DFT results

| Compound | System | Method | Remark | ΔE_seg for the lowest-energy segregation site, bulk RhAl substitutional reference (negative = attractive) [eV] |
|---|---|---|---|---|
| Cr substituting for Al at the Σ3 (111)[1-10] symmetric tilt grain boundary in CsCl-type RhAl | one solute atom per 0.61 nm² | RPBE | not checked against measurements | 0.03 |
| RhAl(110)/O-terminated α-quartz SiO2(0001) coincidence interface with P substituted on Rh sites | one solute atom per 1.25 nm², matched at 10:6 surface cells, rotated by 0°, SiO2 strained by 0.9% and -1.1% | RPBE | not checked against measurements; an idealized interface, with no sites tried inside the SiO2; the partner has distorted | -5.59 |